[PET-OMAD-S (machine-learned potential)] SnCdNaCsS4 (space group No. 82): polycrystalline shear modulus in the Voigt-Reuss-Hill approximation = 10.94 GPa, polycrystalline Young's modulus (Hill) = 28.87 GPa, c11 = 55.61 GPa, c12 = 27.99 GPa, c13 = 18.54 GPa, c33 = 25.20 GPa